Computed values

According to HSE06, a sheet of PbIn2Te4 has an electron affinity of 5.20 eV.

According to PBEsol, an isolated sheet of Cl2Pb (+4.5% biaxial strain in its plane) has an electron affinity of 4.32 eV.